Computed values

## a-ZrO2/a-Al2O3 stack, mean line of the regular Zr atoms inside the amorphous ZrO2 in a stack
HSE06 ΔSCF results
remark: one small model of the interface
offset of the Zr 3d binding energy, referenced to the amorphous ZrO2 VBM, from the vacuum-referenced value for ZrF4 vapor: -11.94 eV

## the reaction Ru(tmm)(CO)* → Ru(tmm)* + CO* on Ru(0001), tmm: trimethylenemethane
harmonic transition-state theory on RPBE//rev-vdW-DF2 results
decadic logarithm of the forward rate coefficient in s⁻¹ at 200 °C: 7.9
decadic logarithm of the forward rate coefficient in s⁻¹ at 300 °C: 8.8
decadic logarithm of the forward rate coefficient in s⁻¹ at 400 °C: 9.4
log10 of the backward rate constant in site⁻¹ s⁻¹ at 300 °C and unit coverages: 9.8

## GeH4 adsorbed on single-layer WSe2 without a substrate, intact molecule, surface coverage 0.66 nm^-2
RPBE-D3//r²SCAN+rVV10 results
remark: not checked against measurements
adsorption energy, negative when adsorption is favourable: -0.25 eV

## aqueous C6H4O7⁴⁻, singlet; ligand, in any protonation state: citrate
B3LYP-D4/C-PCM with 12 explicit outer waters results
average number of solute–outer water hydrogen bonds with the solute as donor: 0.0
mean H-bond count with outer waters (solute as acceptor): 13.3

## gas-phase fragmentation of WClBr4⁺ to Br⁺ and neutral WClBr3
ωB97M-V//ωB97X-D3(BJ) results
remark: not checked against measurements; far from the other functionals
energy change on dissociation at 0 K: 4.97 eV

## C2H4 on the mixed cobalt/silicon-terminated CoSi2 (110) surface
optB88-vdW//rev-vdW-DF2 results
remark: the same calculation in rev-vdW-DF2 missed its lab check
surface binding energy of the adsorbate, Eb (negative if bound): -1.48 eV
ΔE_form (ref. CH4(g) and H2(g)): 0.83 eV

## CH3CN adsorbed on Ni(111)
optB88-vdW//rev-vdW-DF2 results
remark: the same calculation in rev-vdW-DF2 missed its lab check
surface binding energy of the adsorbate, Eb (negative if bound): -1.47 eV
formation energy taking CH4(g), NH3(g) and H2(g) as reference states: 1.83 eV

## one W atom on free-standing monolayer 1H-MoSe2 with a vacancy of one Mo and three of its Se neighbours (cut from the upper face)
r²SCAN+rVV10 results
remark: not checked against measurements; assumes that the spin changes freely; leaving the opening costs more
energy barrier for penetration through the sheet from above, measured from the landing site: 2.12 eV
penetration barrier from below, relative to the landing site: 2.22 eV

## CH3 adsorbed on Al-terminated θ-CuAl2(001) precovered with 6.8 CH3 per nm², 1.46 nm² of surface per periodic cell
rev-vdW-DF2 results
remark: this method missed its lab check on clean surfaces; the surface itself rearranges
surface binding energy of the adsorbate, Eb (negative if bound): -1.77 eV
ΔΔE_ads vs. clean surface (positive = weaker binding): 0.50 eV

## SiMe2(NMe2)2 adsorbed on bare RuO2(110), intact molecule, surface coverage 0.85 nm^-2
vdW-DF2 results
remark: the same calculation in r2SCAN+rVV10 missed its lab check; at best metastable, as a reacted form is lower in r2SCAN+rVV10
adsorption energy, negative when adsorption is favourable: -1.73 eV

## α-cristobalite SiO2(101) with 4.9 single silanols per nm², O atom (in C4H12NO3Si; bonded to C and O; accepting an H bond from O) of the adsorbed product of the step O-SiMe2(NMe2)* + O3 → O-SiMe(NMe2)(CH2-OOOH)* (earlier: SiMe2(NMe2)2 binds at O-H and loses NMe2 as HNMe2), coverage 0.61 per nm²
r²SCAN on r²SCAN+rVV10 geometries results
remark: the product may have lower forms
net Bader charge of the oxygen atom in the ground state: -0.66 e
net Bader charge of the core-ionized oxygen atom, core-hole charge included: -0.38 e
screening electrons gained by the adsorbate with the core hole (Bader count, which overstates charge transfer): 0.08

## Y/Ta co-substituted Pca2₁ ZrO2 (Y on 6.25% of cation sites, Ta on 6.25% of cation sites), zero stress, single Zr28Y2Ta2O64 SQS cell, homogeneous polarization switching with polar and spacer layers interchanged
r²SCAN results
remark: not checked against measurements; another path to the same state is lower
polarisation switching barrier: 66.0 meV per formula unit

## interstitial In atom in low-density a-SiO2, charge state +2, EF at midgap, averaged over the lowest-energy site of each cell
HSE06 on r²SCAN geometries results
remark: not checked against measurements; the glass is a bond-switching model
solution energy with a gas-phase In atom as reference: 1.48 eV

## P42/nmc tetragonal ZrO2 containing 12.5% titanium on the metal sites, in-plane lattice fixed to the polar phase's (111) plane at -2% biaxial strain, most stable orientation of this phase, one Zr28Ti4O64 special quasirandom structure
r²SCAN+rVV10 results
remark: not checked against measurements; the tetragonal cell is distorted, and is tetragonal only on average
tr(ε∞)/3: 5.22

## clean InP(110), Mo atom (in ClMoO2; bonded to 2 O and Cl, and to P of the surface) of the adsorbed product of the step MoO2Cl2 → MoO2Cl* + Cl*, adsorption density 0.68 nm⁻²
r²SCAN+rVV10 results
remark: the product may have lower forms
length of the Mo–O bond: 1.72 Å
length of the Mo–Cl bond: 2.24 Å
Mo–P(surf) bond length: 2.35 Å
height along the surface normal, measured from the adsorbate-free slab's topmost heavy atom: 1.2 Å

## amorphous InGaZnO4 (cooled at 270 K/ps), Ga atom (bonded to 5 O at 1.84 to 2.11 Å), defect-free, quenched sample 4
r²SCAN with semicore states results
remark: such values missed their lab check; a learned potential made the glass
⁷¹Ga QCC (C_Q): -20.9 MHz